HfFeS2 (space group P-31m)
functional: PET-OMat-S (machine-learned potential)
remark: not the ground state; doubtful: the cell and its end members may not have kept one structure
energy of mixing from HfS and FeS in the P63/mmc structure: 5.299 meV/atom

trigonal HfFe<sub>5</sub>S<sub>6</sub> (space group P-31m)
functional: DFT-HSE06
remark: not the ground state; doubtful: the cell and its end members may not have kept one structure
energy of mixing from HfS and FeS in the P63/mmc structure: -260.4 meV/atom